First-principles data

Task: estimate the PBE+U result for Fe2BiTiO6 [No. 146].
Answer: magnetization M 0.10 μB per atom

Task: estimate the r²SCAN result for Ni2CoFe3 [No. 123].
Answer: magnetization M 1.93 μB per atom

Task: estimate the revTPSS result for ZnMnSeTe [No. 156] (remark: not the ground state).
Answer: magnetization M 1.21 μB per atom

Task: estimate the GGA-PBE result for VNBr [No. 65] (lattice fixed to that of NbNBr).
Answer: magnetization M 0.22 μB per atom

Q: What does GGA-PBEsol give for Pd2CoFe2 [No. 107]?
A: The magnetization M is 1.63 μB per atom.

Q: What does GGA-PBEsol give for RuN [P-62m] (on the lattice of TaN)?
A: The magnetization M is 0.18 μB per atom.

Q: What does GGA-PBEsol give for Co8MoTa2Ti [No. 156]?
A: The magnetization M is 0.29 μB per atom.

Task: estimate the PBE+U result for Ni7Eu2LuC2 [No. 194].
Answer: magnetization M 1.18 μB per atom

Q: What does GGA-PBE give for Ni2CoO3 [No. 164]?
A: The magnetization M is 1.10 μB per atom.

Task: estimate the PBE+U result for VCuKO3 [No. 15].
Answer: magnetization M 0.17 μB per atom

Q: What does GGA-PBE give for L10 PtMn?
A: The magnetization M is 0.00 μB per atom.

Task: estimate the GGA-PBEsol result for Ni2CoPd [P4/mmm].
Answer: magnetization M 0.83 μB per atom

Q: What does vdW-DF-cx give for NiPt2Fe2 [No. 107]?
A: The magnetization M is 1.35 μB per atom.

Task: estimate the revPBE result for MnCoSr2O5 [No. 123] (ε_[001] = -1.2%, uniaxial).
Answer: magnetization M 0.68 μB per atom

Q: What does r²SCAN give for VTaTi2ZrN5 [No. 44] (ε_[001] = -1.5%, uniaxial)?
A: The magnetization M is 0.18 μB per atom.

Q: What does WC give for FeO [No. 225] (+2.4% biaxial strain parallel to (111), zero out-of-plane strain)?
A: The magnetization M is 2.00 μB per atom.

Task: estimate the GGA-PBE result for Al3Co4Si [No. 146] ((0001) in-plane biaxial strain of +0.8%).
Answer: magnetization M 0.21 μB per atom

Q: What does r²SCAN give for W3VSe8 [P3m1]?
A: The magnetization M is 0.08 μB per atom.

Task: estimate the HSE06 result for MnS [Fm-3m].
Answer: magnetization M 2.37 μB per atom

Task: estimate the r²SCAN result for beta-Fe2PO5 (ε_[110] = +1%, uniaxial).
Answer: magnetization M 0.00 μB per atom

Q: What does GGA-PBE give for MnCd2MgS4 [No. 6] (+3.6% [100]/[001] shear strain)?
A: The magnetization M is 0.62 μB per atom.

Task: estimate the GGA-PBE result for Ni2PtFe [No. 25].
Answer: magnetization M 1.16 μB per atom

Q: What does GGA-PBE give for NiPdCuFe [No. 25]?
A: The magnetization M is 1.04 μB per atom.

Q: What does r²SCAN give for CsCl-type CoTi?
A: The magnetization M is 0.43 μB per atom.

Q: What does r2SCAN+rVV10 give for VMo2WSe8 [No. 187] ((0001) in-plane biaxial strain of +1%)?
A: The magnetization M is 0.08 μB per atom.

Q: What does LDA give for ReMo2TiS8 [No. 156] (lattice fixed to that of ZrMo2ReS8)?
A: The magnetization M is 0.00 μB per atom.

Q: What does GGA-PBEsol give for RuTiBa2O6 [No. 123] ((001) in-plane biaxial strain of -1%) (remark: doubtful)?
A: The magnetization M is 0.04 μB per atom.

Q: What does LDA give for FePt2Ni [P4/mmm]?
A: The magnetization M is 1.14 μB per atom.

Task: estimate the GGA-PBEsol result for MnFeNi2 [I-4m2] (+3.6% biaxial strain in the (001) plane, other dimensions held) (remark: not the ground state).
Answer: magnetization M 1.85 μB per atom

Q: What does LDA give for Al2Co [No. 164]?
A: The magnetization M is 0.03 μB per atom.

Q: What does GGA-PBEsol give for Cr2O3 [R-3c] (at 10 GPa)?
A: The magnetization M is 0.00 μB per atom.

Q: What does GGA-PBE give for NiAs-type MnTe (remark: not the ground state)?
A: The magnetization M is 2.06 μB per atom.